Calculated properties

Compound; Symmetry; System; Theory; Remark; Result
Cu2PrGe2; I4/mmm, #139; (100) surface plane, 4.1 Å film; PBEsol+U; -; "density of states within about 0.2 eV of the Fermi level 0.342 states/eV per atom; spin polarisation near the Fermi level 4.45 %; largest spin moment on one atom 2.013 μB"
Sc4SbTe3; I4/mmm; (100) surface, 8.7 Å film; DFT (LDA); -; density of states within about 0.2 eV of the Fermi level 0.636 states/eV per atom
CuScMg2; I4/mmm, #139; (100) surface plane, 6.7 Å film; DFT-PBEsol; doubtful; density of states within about 0.2 eV of the Fermi level 0.722 states/eV per atom
V2PdTe6; C2/m, #12; -; DFT (LDA); -; "density of states within about 0.2 eV of the Fermi level 0.809 states/eV per atom; spin polarisation near the Fermi level 26.86 %; largest spin moment on one atom 1.119 μB"
PbO2; -; slab model of the (010) surface, about 15 Å thick, with S for the outermost O; BEEF-vdW; -; density of states within about 0.2 eV of the Fermi level 0.126 states/eV per atom
Sn4Ni2Pt; R-3m, #166; (0001) surface plane, 8.9 Å film; DFT-r2SCAN; -; density of states within about 0.2 eV of the Fermi level 0.507 states/eV per atom
Ni5Ge; Cmmm; (100) surface, 7.1 Å film; DFT-r2SCAN; -; "density of states within about 0.2 eV of the Fermi level 0.895 states/eV per atom; spin polarisation near the Fermi level -50.22 %; largest spin moment on one atom 0.633 μB"
Sr2Pd; I4/mcm; -; TASK; -; density of states within about 0.2 eV of the Fermi level 0.377 states/eV per atom
Au4InGa2; -; (10-11) film, about 11 Å thick (on the ordered crystal's own axes), with Si for the outermost Ga; DFT-HSE06; -; density of states within about 0.2 eV of the Fermi level 0.266 states/eV per atom
CuPdSr3; -; slab model of the (010) surface, about 8 Å thick (on the ordered crystal's own axes), with Na for the outermost Sr; DFT-r2SCAN; -; density of states within about 0.2 eV of the Fermi level 0.495 states/eV per atom
NiRhY4; C2/c, #15; (001) surface plane, 5.0 Å film; DFT-r2SCAN; -; density of states within about 0.2 eV of the Fermi level 0.920 states/eV per atom
Sn2Ge3C; Imm2, #44; -; DFT-r2SCAN; -; density of states within about 0.2 eV of the Fermi level 0.111 states/eV per atom
Al3Cu3Ir2; P3m1, #156; (11-20) surface plane, 6.2 Å film; DFT-HSE06; -; density of states within about 0.2 eV of the Fermi level 0.338 states/eV per atom
IrW; P4/mmm, #123; -; DFT-HSE06; -; "density of states within about 0.2 eV of the Fermi level 0.324 states/eV per atom; mean Fermi velocity 9.936 10⁵ m/s"
In8AuPd6; R-3, #148; (0001) surface plane, 11.0 Å film; DFT-PBEsol; doubtful; density of states within about 0.2 eV of the Fermi level 0.367 states/eV per atom
Zr3O; -; slab model of the (11-20) surface, about 11 Å thick, with Ti for the outermost Zr; DFT-HSE06; -; "density of states within about 0.2 eV of the Fermi level 0.406 states/eV per atom; spin polarisation near the Fermi level 2.72 %; largest spin moment on one atom 1.166 μB"